Computed values

| crystal | method | remark | result |
|---|---|---|---|
| one Ni atom on a substrate-free 1H-WS2 single layer with an isolated S vacancy in the upper atomic plane of S | rev-vdW-DF2 on r²SCAN+rVV10 geometries | the same calculation in r2SCAN+rVV10 missed its lab check | −ΔE_ads at the most stable site, relative to the free atom 4.43 eV; transition-state energy for penetration relative to the free atom 0.37 eV; energy at the most stable site relative to an adatom on the pristine sheet -1.27 eV; energy relative to an adatom on the pristine sheet at the transition state for passing through 3.54 eV |
| one W atom on suspended single-layer 1H-MoSe2 containing one Mo vacancy | RPBE on r²SCAN+rVV10 geometries | the same calculation in r2SCAN+rVV10 missed its lab check | −ΔE_ads at the most stable site, relative to the free atom 13.03 eV; energy at the most stable site relative to an adatom on the pristine sheet -12.06 eV |